Ru60Ta15N25 (amorphous) (melt-quench model) was studied in GGA-PBEsol (remark: its elements have begun to separate, so it may depend on the cell's size; a learned potential made the glass), where its typical nearest-neighbor distance r_NN among Ta atoms equals 3.15 Å, its representative nearest-N distance for Ta atoms equals 2.04 Å, its representative nearest-Ru distance for Ta atoms equals 2.65 Å, its typical nearest-neighbor distance r_NN among N atoms equals 2.67 Å, its representative nearest-Ru distance for N atoms equals 2.00 Å and its typical nearest-neighbor distance r_NN among Ru atoms equals 2.52 Å.